amorphous 5:1:3 indium-gallium-zinc oxide, H atom (neighbours Zn at 1.64 Å (which has 3 O), Zn at 1.73 Å (4 O); nearest O at 2.61 and 2.74 Å) at an O vacancy holding one H (charge -1; as H on metal; the missing O was bonded to 2 In and 2 Zn; nearest metals In at 1.6 Å, In at 2.0 Å, Zn at 2.1 Å, Zn at 3.2 Å and Zn at 3.5 Å) by HSE06 on r2SCAN geometries (remark: such values missed their lab check, which had only other elements; a learned potential made the glass; metals trap two of the electrons, and in HSE06 such forms are almost never as stable as charge +1) → nuclear quadrupole coupling constant C_Q of ²H 0.068 MHz, quadrupole asymmetry parameter η 0.37